First-principles data

Calculations on ScAlO3 [C2/m] with DFT (PBEsol) (remark: doubtful) yield a hole effective mass (harmonic mean over directions) of 2.182 m0.
With vdW-DF-cx, we obtain for ordered Hf0.4Zr0.6S2 [C2/m] (remark: doubtful: differences from other cells or methods may come from unequal k-meshes, smearings or other settings) a hole effective mass (harmonic mean over directions) of 0.773 m0.
Calculations on GaB2Al3N6 [P31m] with DFT (r2SCAN) yield a hole effective mass (harmonic mean over directions) of 0.673 m0 and an energy relative to the composition-weighted average of GaAlN2 and BAlN2 in their P3m1 forms of -42.58 meV/atom.
With DFT (PBEsol), we obtain for Tl3AsSeS2 [Cm] a hole effective mass (harmonic mean over directions) of 0.706 m0.
Calculations on SnSi2GeO8 [Pmmm] with DFT (PBE) yield a hole effective mass (harmonic mean over directions) of 1.563 m0.
With DFT (PBEsol), we obtain for GaAlNP [Pmc21] a hole effective mass (harmonic mean over directions) of 0.397 m0, a VRH shear modulus G of 66.82 GPa, a VRH-averaged elastic modulus E of 170.3 GPa, a ν (Hill average) of 0.274, an empirically predicted hardness HV of 10.09 GPa and a polycrystalline P-wave velocity of 7.398 km/s.
With DFT (PBE), we obtain for YScTa2O8 [P1] (remark: doubtful) a hole effective mass (harmonic mean over directions) of 3.648 m0.
With DFT (r2SCAN), we obtain for a 2D slab of α-GeS (2L) (remark: doubtful) a hole effective mass (harmonic mean over directions) of 1.320 m0.
Calculations on SrMgSnZrO6 [I-4] with DFT (r2SCAN) yield a hole effective mass (harmonic mean over directions) of 1.410 m0.
With DFT (PBEsol), we obtain for YAl2Sc4N7 [C2/m] a hole effective mass (harmonic mean over directions) of 0.383 m0.
With DFT (LDA), we obtain for Sn3SSe5 [Cm] (remark: doubtful) a hole effective mass (harmonic mean over directions) of 0.413 m0.
With DFT (r2SCAN), we obtain for TiBr4 [C2/c] a hole effective mass (harmonic mean over directions) of 0.988 m0.
With DFT (LDA), we obtain for Sc2TaNbO8 [C2] (remark: doubtful) a hole effective mass (harmonic mean over directions) of 2.198 m0.
With DFT (LDA), we obtain for a 2D slab of ordered Sn0.25Ge0.75O (remark: doubtful: it relaxed to a cell whose proportions differ from the given one's by over 8%) a hole effective mass (harmonic mean over directions) of 1.222 m0.
Calculations on a 2D slab of LiNH2O3 [P21/c] (1 monolayer) with rev-vdW-DF2 (remark: doubtful) yield a hole effective mass (harmonic mean over directions) of 4.316 m0.
Calculations on a 2D slab of WMoS2Se2 [Cm] (2L) with SCAN yield a hole effective mass (harmonic mean over directions) of 1.198 m0.
Calculations on ZnSnO3 [C2/m] with DFT (PBEsol) (remark: doubtful) yield a hole effective mass (harmonic mean over directions) of 2.774 m0.
With PBE+U, we obtain for RbK2AgCr2O8 [P-3m1] (remark: doubtful) a hole effective mass (harmonic mean over directions) of 6.588 m0.
With DFT (PBEsol), we obtain for Ge3Sn2SiN8 [C2] (remark: doubtful) a hole effective mass (harmonic mean over directions) of 1.518 m0.
With DFT (PBE), we obtain for PtPdSe2S2 [P21/c] a hole effective mass (harmonic mean over directions) of 0.647 m0.
With r2SCAN+rVV10, we obtain for a 2D slab of MoSSe [P63mc] (1 monolayer) a hole effective mass (harmonic mean over directions) of 0.639 m0.
With DFT (LDA), we obtain for Na3BSeS2 [C2/c] (remark: doubtful) a hole effective mass (harmonic mean over directions) of 1.493 m0.
With RPBE+D3, we obtain for Ge2SnSiO8 [P1] a hole effective mass (harmonic mean over directions) of 3.822 m0.
Calculations on a 2D slab of In4TeSeS2 [Pm] (1 monolayer) with rev-vdW-DF2 yield a hole effective mass (harmonic mean over directions) of 0.239 m0.